r²SCAN+U run on CaCrO₅P in #15, at 300 kelvin finished: frequency below which phonons contribute 50% of κL = 107 1/cm, frequency below which phonons contribute 90% of κL = 410 1/cm
r2SCAN meta-GGA run on zinc-blende BeSe, at 300 kelvin finished: frequency below which phonons contribute 50% of κL = 113 1/cm, frequency below which phonons contribute 90% of κL = 173 1/cm
r²SCAN+rVV10 run on HgCd2S3 in Cmc21, at 300 K finished: frequency below which phonons contribute 50% of κL = 28 1/cm, frequency below which phonons contribute 90% of κL = 101 1/cm
r2SCAN meta-GGA run on CrSi2-type TaGe₂, at 600 kelvin finished: frequency below which phonons contribute 50% of κL = 69 1/cm, frequency below which phonons contribute 90% of κL = 145 1/cm
r2SCAN meta-GGA run on sulvanite-type Cu3TaSe4 in P-43m, at 600 K finished: frequency below which phonons contribute 50% of κL = 29 1/cm, frequency below which phonons contribute 90% of κL = 56 1/cm
r2SCAN meta-GGA run on CuSc2B4O10 in P21/c, at 600 K finished: frequency below which phonons contribute 50% of κL = 96 1/cm, frequency below which phonons contribute 90% of κL = 711 1/cm
r2SCAN meta-GGA run on SnZrSr₂O₆ in #14, at 600 kelvin finished: frequency below which phonons contribute 50% of κL = 66 1/cm, frequency below which phonons contribute 90% of κL = 320 1/cm
r2SCAN meta-GGA run on La3(TeO6)(BO3) in P63, at 300 K finished: frequency below which phonons contribute 50% of κL = 45 1/cm, frequency below which phonons contribute 90% of κL = 129 1/cm
r²SCAN+rVV10 run on WSeS in #187, at 600 kelvin finished: frequency below which phonons contribute 50% of κL = 94 1/cm, frequency below which phonons contribute 90% of κL = 134 1/cm
r2SCAN meta-GGA run on AlScCu₂O₄ in #164, at 300 kelvin finished: frequency below which phonons contribute 50% of κL = 98 1/cm, frequency below which phonons contribute 90% of κL = 294 1/cm
r2SCAN meta-GGA run on Ir₄Si₅ in #11, at 300 kelvin finished: frequency below which phonons contribute 50% of κL = 61 1/cm, frequency below which phonons contribute 90% of κL = 131 1/cm
r2SCAN meta-GGA run on Cd₂OS in #36, at 300 kelvin finished: frequency below which phonons contribute 50% of κL = 41 1/cm, frequency below which phonons contribute 90% of κL = 132 1/cm